At the r2SCAN+SOC level, a two-dimensional structure of PtTeSe4 shows an EA of 4.5 eV.

According to HSEsol+SOC, Al3InN4(11-20) surface (R3m) (8.0-Å-thick slab) has an EA of 3.5 eV.

According to LDA, the (101) surface of BaZnSe2 (P42/m) (12.8 Å film) has an EA of 3.1 eV.

At the MS2 level, Cu2MgSe2(10-11) surface (R-3m) (10.0-Å-thick slab) shows an EA of 4.3 eV.

At the PBEsol level, the (010) surface of MgCdSe2 (Cm) (4.3 Å film) shows an EA of 3.7 eV.

At the PBEsol+D3 level, In2ZnAg2S5(010) surface (Cm) (7.9-Å-thick slab) shows an EA of 4.4 eV.

According to EV93, Zn5MgO6(100) surface (C2/m) (19.1-Å-thick slab) has an EA of 3.1 eV.

According to r2SCAN+SOC, Pb2CaTe3(10-10) surface (P-3m1) (11.8-Å-thick slab) has an EA of 4.2 eV.

According to LDA, HgCdBeS3(11-20) surface (P3m1) (3.9-Å-thick slab) has an EA of 4.2 eV.

According to LDA, a (001) slab of KCl3 (potassium trichloride) (P-1) (22.8-Å-thick slab) has an EA of 5.0 eV.

According to LDA, the (110) surface of La3CuO6 (P2/m) (6.3 Å film) has an EA of 4.5 eV.

At the PBEsol level, SnBaS3(010) surface (Pnma) (5.9-Å-thick slab) shows an EA of 3.8 eV.

According to r2SCAN+D3(BJ), a two-dimensional structure of Ga6Se5S (Cm) (1L nanosheet) (remark: doubtful) has an EA of 3.5 eV.

At the PBEsol level, a (010)-oriented film of NiSrF4 (slab thickness of about 7 Å, surface indexed in the ordered cell) (remark: not the ground state) shows an EA of 4.8 eV.

According to HSE06, SnPbCa2O6(010) surface (P2_1/c) (5.8-Å-thick slab) has an EA of 3.9 eV.

According to r2SCAN+rVV10, a (010) slab of ZnTiO3 (zinc metatitanate) (Cmc2_1) (6.8-Å-thick slab) has an EA of 4.0 eV.

At the HSE06 level, the (010) surface of Lu2S2Te (Immm) (10.4 Å film) shows an EA of 3.2 eV.

According to MS-PBEl, In6PSb5(100) surface (C2) (20.4-Å-thick slab) has an EA of 4.2 eV.

According to HSE06, the (10-11) surface of ilmenite-type MgGeO3 (R-3) (4.1 Å film) has an EA of 1.9 eV.

According to vdW-DF-cx, TaCsSBr4(100) surface (C2) (5.6-Å-thick slab) has an EA of 4.5 eV.

According to HSE03, a two-dimensional structure of GaInSe3 (C2/m) (2L) has an EA of 4.9 eV.

According to HSE06, Al4PAs3(11-20) surface (P3m1) (9.9-Å-thick slab) has an EA of 3.7 eV.

At the LAK level, a sheet of SnSSe (P63mc) (4 layers) (remark: doubtful) shows an EA of 6.2 eV.

At the r²SCAN level, InCsBr3(010) surface (P-1) (7.5-Å-thick slab) shows an EA of 2.6 eV.